C₁₀H₁₈AgN₃O₆ (space group P1̄) | r²SCAN+rVV10 | elastic tensor component C11: 61.7 GPa | elastic tensor component C12: 15.3 GPa | elastic tensor component C13: 14.3 GPa | elastic tensor component C22: 21.5 GPa | elastic tensor component C23: 11.5 GPa | elastic tensor component C33: 23.4 GPa
KTlBa₂F₈ (space group P2/m) | r²SCAN + spin-orbit coupling | energy separation of the spin-split valence bands: 0.00 meV | valence-band spin-splitting coefficient α: 0.00 eV Å | SOC-induced conduction-band spin splitting: 0.00 meV | spin-splitting strength α in the conduction band: 0.00 eV Å
Na₂TiOS₂ (space group P2₁/c) | DFT (r2SCAN) | band gap pressure coefficient: 12.2 meV/GPa | calculated bandgap volume deformation potential α_V: -0.38 eV | calculated hydrostatic deformation potential of the lowest direct gap (dE/d ln V): -0.34 eV | bulk modulus: 30.7 GPa
RhPd2PtGa2 (space group Pmc21) | DFT (r2SCAN) | average QTAIM atomic volume of Rh: 15.5 Å^3 | average QTAIM atomic volume of Pd: 15.7 Å^3 | average QTAIM atomic volume of Pt: 18.1 Å^3 | average QTAIM atomic volume of Ga: 10.8 Å^3
BiNi2Te2 (space group P63/mmc) | r²SCAN+rVV10 | Te 5s orbital occupancy per atom: 1.9 | band center ε_5s − E_F of occupied Te states: -11.54 eV | Te 5p orbital occupancy per atom: 4.2 | band center ε_5p − E_F of occupied Te states: -3.30 eV
tin (Sn) (space group I4/m) | DFT (r2SCAN) | ε_2^inter(0.5 eV): 175 | ε_2^inter(0.75 eV): 104 | ε_2^inter(1 eV): 68 | ε_2^inter(1.25 eV): 62 | ε_2^inter(1.5 eV): 35 | ε_2^inter(2 eV): 18
KAsBr₄ (space group C2/c) | r²SCAN+rVV10 shifted to the HSE06 gap | photon energy hν at the 1 per micron onset of direct absorption: 3.56 eV | calculated onset energy in excess of the band gap E_g: 0.01 eV | photon energy hν at the 10 per micron onset of direct absorption: 3.73 eV | direct absorption coefficient at 589 nm: 0.00 per μm | ideal solar cell efficiency η (thickness L = 0.5 μm, direct absorption): 1.0 %
SmNiAs (space group P6̄m2) | DFT (r2SCAN) | intraband plasma frequency: 3.53 eV | root-mean-square Fermi velocity: 3.98 ×10⁵ m/s | product of resistivity and mean free path: 17.9 ×10⁻¹⁶ Ω m² | lowest Drude plasma frequency: 3.31 eV | maximum plasma energy ħω_p: 3.63 eV | electrical resistivity times electron mean free path (ρ·λ) for transport along the best axis: 15.6 ×10⁻¹⁶ Ω m²